Calculated properties

crystal  system  theory  remark  result
Ru(0001), with a full layer of H in fcc hollows  surface Ru atom (bonded to 2 H and 9 Ru; level with the adsorbate-free surface's top heavy atom; one of 2 alike) beside reacted CF2 (turned into CHF2 (with H from the slab, on Ru)), coverage 0.99 per nm²  PBEsol ΔSCF on r2SCAN+rVV10 geometries  its lab check passed, but had no case like this; other products may be lower  Fermi-referenced Ru 3d5/2 XPS binding energy calibrated to a single measured peak 279.72 eV; E_B(Ru 3d5/2) − E_B(substrate Ru 3d5/2) -0.28 eV
clean RuAl(110) surface  surface Ru atom (bonded to 6 Al and 4 Ru, and to N of the adsorbate; 0.2 Å above the adsorbate-free surface's top heavy atom; one of 2 alike) beside intact adsorbed NH2, adsorption density 1.00 nm⁻²  PBEsol ΔSCF on r2SCAN+rVV10 geometries  its lab check passed, but had no case like this; its calibration, in a metal, may not carry over  Fermi-referenced Ru 3d5/2 XPS binding energy calibrated to a single measured peak 279.03 eV